Calculated properties

orthorhombic MgCdSeTe (space group #31), in the HgMgSeTe lattice; LMBJ; conduction-band effective mass: 0.21 mₑ